Task: estimate the a search for hops corrected in HSE06 (with a learned potential, which alone relaxed some or all structures) result for manganese difluoride (MnF<sub>2</sub>) (I4<sub>1</sub>/amd, #141) (ion: F, by: vacancy, directions: 1).
Answer: V_F hopping barrier E<sub>mig</sub> for the easiest percolating pathway at the HSE06 level 0.11 eV